DFT results

SiH2Br2···AlH2Br product complex formed by gas-phase ligand exchange between SiHBr3 and AlH3, 2S+1 = 1 | ωB97X-D3(BJ) | distance between the Al and Br atoms that become bonded in the reaction: 2.30 angstrom | Al-Br Mayer bond order (bond formed by the reaction): 1.00